Calculated properties

BiY2Sb (R-3m) by r2SCAN+rVV10 => interband ε2 (0.5 eV) 3.8, interband ε2 (0.75 eV) 0.70, interband ε2 (1 eV) 8.4, interband ε2 (1.25 eV) 16, interband ε2 (1.5 eV) 14, interband ε2 (2 eV) 12
La4PtS7 (C2/m) by r2SCAN meta-GGA => interband ε2 (0.5 eV) 0.31, interband ε2 (0.75 eV) 0.46, interband ε2 (1 eV) 1.2, interband ε2 (1.25 eV) 0.94, interband ε2 (1.5 eV) 1.1, interband ε2 (2 eV) 0.97
In2RhCa (Cmcm) by r2SCAN meta-GGA => interband ε2 (0.5 eV) 42, interband ε2 (0.75 eV) 32, interband ε2 (1 eV) 29, interband ε2 (1.25 eV) 29, interband ε2 (1.5 eV) 18, interband ε2 (2 eV) 11
Pt2PdCa5 (I4/mcm) by r2SCAN meta-GGA => interband ε2 (0.5 eV) 64, interband ε2 (0.75 eV) 40, interband ε2 (1 eV) 28, interband ε2 (1.25 eV) 19, interband ε2 (1.5 eV) 14, interband ε2 (2 eV) 12
GaBa2AsN (P21/m) by r2SCAN+rVV10 => interband ε2 (3 eV) 7.9, interband ε2 (5 eV) 6.6
MgZr4S8 (C2/m) by r2SCAN meta-GGA => interband ε2 (0.5 eV) 2.0, interband ε2 (0.75 eV) 1.0, interband ε2 (1 eV) 0.44, interband ε2 (1.25 eV) 0.10, interband ε2 (1.5 eV) 0.11, interband ε2 (2 eV) 0.28
SnY3B (Pm-3m) by r2SCAN meta-GGA => interband ε2 (3 eV) 19, interband ε2 (5 eV) 7.2
Rh4Ca3Sb4 (Immm) by r2SCAN meta-GGA => interband ε2 (3 eV) 9.3, interband ε2 (5 eV) 6.3
Ba3In2 (C2/c) by r2SCAN meta-GGA => interband ε2 (3 eV) 6.9, interband ε2 (5 eV) 3.8
ScYLa2P4 (P2/m) by r2SCAN meta-GGA => interband ε2 (3 eV) 9.4, interband ε2 (5 eV) 8.1
Cu2Pd5Ti5 (C2/m) by r2SCAN meta-GGA => interband ε2 (0.5 eV) 70, interband ε2 (0.75 eV) 51, interband ε2 (1 eV) 41, interband ε2 (1.25 eV) 35, interband ε2 (1.5 eV) 28, interband ε2 (2 eV) 21
In5CuSc (P4/mmm) by r2SCAN meta-GGA => interband ε2 (3 eV) 16, interband ε2 (5 eV) 3.9